HI* on C2H5-precovered Ru(0001), 5.9 C2H5 nm⁻², 1.02 nm² cell / RPBE//rev-vdW-DF2 (remark: the same calculation in rev-vdW-DF2 missed its lab check on clean surfaces; an adsorbed state may be short-lived; it binds differently on the clean surface) / weakening of adsorption relative to the clean surface (positive if weaker) 0.26 eV
MoO2Cl2 adsorbed on Si-precovered Mo(321) with 5.4 Si atoms per nm², 1.11 nm² cell / optB88-vdW//rev-vdW-DF2 (remark: the same calculation in rev-vdW-DF2 missed its lab check on clean surfaces; it may split as it lands; an adsorbed state may be short-lived) / weakening of adsorption relative to the clean surface (positive if weaker) 2.21 eV
H2 adsorbed on Rh(111) precovered with 1.9 hfac per nm², 1.57 nm² cell, hfac: hexafluoroacetylacetonate / r2SCAN+rVV10//rev-vdW-DF2 (remark: the same calculation in rev-vdW-DF2 missed its lab check on clean surfaces; it may split as it lands; the slab's lower magnetic state isn't used; the clean surface's cell may differ in width) / weakening of adsorption relative to the clean surface (positive if weaker) 0.01 eV